First-principles data

SiO$_2$/Si(001) (model 3), Si dangling bond (backed by three Si, a centre of the Pb family) with added OH near the interface, 0.9 Å into the Si from interface 1 | HISS (remark: one site in one model; the site was built around H, so may be tight; a lower structure may be missing; includes a wider rearrangement of the stack; not checked against measurements) | passivation reaction energy (negative if exothermic) exchanging atoms with O2 molecules and H2 molecules (Fermi level at mid-gap of Si) -5.05 eV | passivation energy with H$_2$O, releasing 1/2 H$_2$ (negative if exothermic, Fermi level at Si midgap) -2.29 eV
Si dangling bond (backed by two Ge and one Si) with added OH near the interface of HfO2/SiO2 on Si0.75Ge0.25(001) strained to Si, 0.6 Å into the Si0.75Ge0.25 from interface 4, the lower (001) face of Si0.75Ge0.25 against SiO2 | HSE06 hybrid DFT (remark: one site in one model; the site was built around H, so may be tight; a lower structure may be missing; not checked against measurements) | passivation reaction energy (negative if exothermic) exchanging atoms with O2 molecules and H2 molecules (Fermi level at mid-gap of Si0.75Ge0.25) -3.81 eV | passivation reaction energy (negative if exothermic) from H2O, releasing 1/2 H2 (Fermi level at mid-gap of Si0.75Ge0.25) -1.19 eV
Si dangling bond (backed by two N and one O) with added OH near the interface of Si4O5N2 on Si(001), 1.9 Å into the amorphous Si4O5N2 from interface 1 | HSE06 hybrid DFT (remark: one site in one model; the site was built around H, so may be tight; a lower structure may be missing; not checked against measurements) | passivation reaction energy (negative if exothermic) exchanging atoms with O2 molecules and H2 molecules (Fermi level at mid-gap of Si) -4.62 eV | passivation energy with H$_2$O, releasing 1/2 H$_2$ (negative if exothermic, Fermi level at Si midgap) -2.01 eV
Si dangling bond (backed by three O) with added OH near the interface of SiO2 on the polar faces of 4H-SiC, 4.6 Å into the amorphous SiO2 from interface 1, the Si face, (0001), of 4H-SiC against SiO2 | HSE06 hybrid DFT (remark: one site in one model; the site was built around H, so may be tight; a lower structure may be missing; not checked against measurements) | passivation reaction energy (negative if exothermic) exchanging atoms with O2 molecules and H2 molecules (Fermi level at mid-gap of 4H-SiC) -4.98 eV | passivation reaction energy (negative if exothermic) from H2O, releasing 1/2 H2 (Fermi level at mid-gap of 4H-SiC) -2.36 eV
Ge dangling bond (backed by two Ge and one O) with added OH near the interface of SiO2 on Ge(001), 0.6 Å into the Ge from interface 1 | r2SCAN meta-GGA (remark: one site in one model; the site was built around H, so may be tight; a lower structure may be missing; not checked against measurements) | passivation reaction energy (negative if exothermic) exchanging atoms with O2 molecules and H2 molecules (Fermi level at mid-gap of Ge) -3.23 eV | passivation energy with H$_2$O, releasing 1/2 H$_2$ (negative if exothermic, Fermi level at Ge midgap) -0.74 eV